With RPBE//r²SCAN+rVV10, we obtain for the reaction O-H* + Sn(NMe2)4 → O-Sn(NMe2)3* + HNMe2 (first ligand exchange) on hydroxylated monoclinic HfO<sub>2</sub>(001) surface with a bridging OH density of 7.6 nm⁻² (1.06 nm² cell) (remark: r2SCAN+rVV10 missed its lab check on barriers; a barrierless path may exist; crowded by its periodic images) an E<sub>a</sub> (relative to the adsorbed state) of 0.04 eV, a relative energy of the transition state (zero = separated reactants) of 1.23 eV and an E<sub>b</sub>,rev referenced to the adsorbed products of 0.23 eV.

With r²SCAN+rVV10, we obtain for rs-GaN with 25 cation% Lu (stress-free, one quasi-random Ga36Lu12N48 cell) a unit-cell volume per cation site of 20.90 Å³.